Formula & Case & Method & Remark & Result \\
\hline
bond scission of adsorbed CH3CCHC(C)O that gives CH3CCHCC* and O* on molybdenum (321) & - & optB88-vdW//rev-vdW-DF2 & not checked against measurements & surface reaction energy ΔE, each adsorbate in its own cell -1.54 eV \\
methylated amorphous SiO2 as a model for SiOCH, with 2.8 Si–CH3 nm⁻² and 1.4 OH nm⁻² & reaction CoCp(CO)2 → Co(C5H5)(CO)* + CO (CoCp(CO)2 = dicarbonyl(cyclopentadienyl)cobalt), A = 1.45 nm² per cell & rev-vdW-DF2//r2SCAN+rVV10 & not checked against measurements; one patch of a glass that a learned potential made; the slab may have a lower form & final-state energy with products adsorbed, relative to reactants at infinite separation 1.29 eV; reaction energy between isolated reactants and isolated products 1.72 eV; desorption energy E_des of the gas-phase product 0.44 eV \\
elementary step cyclo[C(CHCH)CCHCHCHCH]* + O* -> cyclo[C(CCH)CCHCHCHCH]* + OH* on the Ru(10-15) surface & - & RPBE//rev-vdW-DF2 & not checked against measurements & surface reaction energy ΔE, each adsorbate in its own cell -0.07 eV \\
bare TiN(100) & reaction MoO2Cl2 → MoO2Cl* + Cl*, 1.16 nm² cell & RPBE//r2SCAN+rVV10 & not checked against measurements & final-state energy with products adsorbed, relative to reactants at infinite separation -2.01 eV \\
surface reaction IrCl(CO)3(ads) + H(ads) → Ir(CO)3(ads) + HCl(ads) on Ir(111) & - & optB88-vdW//rev-vdW-DF2 & this method puts whole depositions too far uphill & surface reaction energy ΔE, each adsorbate in its own cell 0.96 eV \\
bare Cu(111) & reaction [C4H9S]* + AlCl3 → Cl* + [C4H9S]AlCl2* at a full inhibitor layer of butanethiol (bound by BuSH → C4H9S* + ½ H2; 6.1 per nm²), less one molecule per cell,, 1.48 nm² cell & rev-vdW-DF2//r2SCAN+rVV10 & not checked against measurements & final-state energy with products adsorbed, relative to reactants at infinite separation -0.81 eV; reaction energy between isolated reactants and isolated products 0.95 eV \\
SiH3(a) → SiH2(a) + H(a) on CoSi2(110)-Co/Si & - & optB88-vdW//rev-vdW-DF2 & not checked against measurements & surface reaction energy ΔE, each adsorbate in its own cell 0.15 eV \\
the reaction BF* → B* + F* on Rh(211) & - & optB88-vdW//rev-vdW-DF2 & not checked against measurements & surface reaction energy ΔE, each adsorbate in its own cell 0.86 eV \\